DFT-r2SCAN gives Ta2NbRh [P42/mmc] a bare Drude plasma energy of 3.80 eV, a lowest volume plasmon energy E$_p$ of 10.41 eV, a −ε$_1$/ε$_2$ at 633 nm of 0.06, a solar absorptance of an opaque sample of 34 %, a VLT (10 nm film) of 10 % and a hyperbolic bandwidth of 0.00 eV.

DFT-r2SCAN gives the lanthanum magnesium germanide LaMg$_2$Ge [#123] a bare Drude plasma energy of 4.87 eV, a lowest volume plasmon energy E$_p$ of 12.76 eV, a −ε$_1$/ε$_2$ at 633 nm of 0.36, a solar absorptance of an opaque sample of 40 %, a VLT (10 nm film) of 25 % and a hyperbolic bandwidth of 0.00 eV.

DFT-r2SCAN predicts that Nb$_4$GaGeC$_2$ [#187] has a bare Drude plasma energy of 4.17 eV, an unscreened plasma energy (minimum over polarisation directions) of 2.82 eV, a lowest volume plasmon energy E$_p$ of 21.14 eV, a solar absorptance of an opaque sample of 44 %, a VLT (10 nm film) of 25 % and a hyperbolic bandwidth of 0.00 eV.

DFT-r2SCAN predicts that the scandium zinc sulfide Sc$_2$ZnS [#63] has a bare Drude plasma energy of 3.40 eV, an unscreened plasma energy (minimum over polarisation directions) of 2.72 eV, a lowest volume plasmon energy E$_p$ of 12.38 eV, a −ε$_1$/ε$_2$ at 633 nm of 0.72, a solar absorptance of an opaque sample of 43 % and a VLT (10 nm film) of 49 %.

DFT-r2SCAN predicts that the Ca-Mg-Ag compound Ca$_3$Mg$_2$Ag$_3$ [#193] has a bare Drude plasma energy of 4.01 eV, an unscreened plasma energy (minimum over polarisation directions) of 3.89 eV, a lowest volume plasmon energy E$_p$ of 9.28 eV, a −ε$_1$/ε$_2$ at 633 nm of 1.4, a solar absorptance of an opaque sample of 25 % and a VLT (10 nm film) of 41 %.

DFT-r2SCAN gives the cobalt gold germanide CoAuGe$_2$ [#166] a bare Drude plasma energy of 3.66 eV, an unscreened plasma energy (minimum over polarisation directions) of 1.16 eV, a lowest volume plasmon energy E$_p$ of 13.07 eV, a solar absorptance of an opaque sample of 44 %, a VLT (10 nm film) of 18 % and a hyperbolic bandwidth of 0.00 eV.

DFT-r2SCAN gives the silver bismuth selenide Ag$_8$BiSe$_6$ [#148] a bare Drude plasma energy of 1.41 eV, an unscreened plasma energy (minimum over polarisation directions) of 1.10 eV, a lowest volume plasmon energy E$_p$ of 12.63 eV, a solar absorptance of an opaque sample of 67 %, a VLT (10 nm film) of 37 % and a hyperbolic bandwidth of 0.00 eV.

DFT-r2SCAN predicts that the Nb-V-W-Mo compound Nb$_2$VW$_3$Mo$_6$ [#71] has a bare Drude plasma energy of 6.82 eV, an unscreened plasma energy (minimum over polarisation directions) of 6.53 eV, a lowest volume plasmon energy E$_p$ of 11.07 eV, a −ε$_1$/ε$_2$ at 633 nm of 0.09, a solar absorptance of an opaque sample of 34 % and a VLT (10 nm film) of 16 %.

DFT-r2SCAN gives the nickel aluminum carbide Ni$_9$Al$_3$C [#123] a bare Drude plasma energy of 2.17 eV, an unscreened plasma energy (minimum over polarisation directions) of 1.70 eV, a lowest volume plasmon energy E$_p$ of 18.26 eV, a −ε$_1$/ε$_2$ at 633 nm of 0.51, a solar absorptance of an opaque sample of 37 % and a VLT (10 nm film) of 30 %.

DFT-r2SCAN predicts that the Sr-Ag-Zn compound SrAg$_6$Zn$_2$ [#123] has a bare Drude plasma energy of 5.49 eV, an unscreened plasma energy (minimum over polarisation directions) of 4.89 eV, a lowest volume plasmon energy E$_p$ of 7.45 eV, a −ε$_1$/ε$_2$ at 633 nm of 2.3, a solar absorptance of an opaque sample of 17 % and a VLT (10 nm film) of 40 %.

DFT-r2SCAN gives BaIrSn [P21/c] a bare Drude plasma energy of 1.94 eV, an unscreened plasma energy (minimum over polarisation directions) of 1.55 eV, a lowest volume plasmon energy E$_p$ of 10.99 eV, a solar absorptance of an opaque sample of 54 %, a VLT (10 nm film) of 40 % and a hyperbolic bandwidth of 0.00 eV.

DFT-r2SCAN gives Ba3Mg2Ag4 [C2/m] a bare Drude plasma energy of 3.29 eV, an unscreened plasma energy (minimum over polarisation directions) of 2.60 eV, a lowest volume plasmon energy E$_p$ of 8.01 eV, a −ε$_1$/ε$_2$ at 633 nm of 0.98, a solar absorptance of an opaque sample of 33 % and a VLT (10 nm film) of 45 %.